[DFT-r2SCAN] sodium lithium potassium iodide NaLi2KI4 (I-42m) (remark: without LO-TO splitting): highest zone-center phonon = 262 cm⁻¹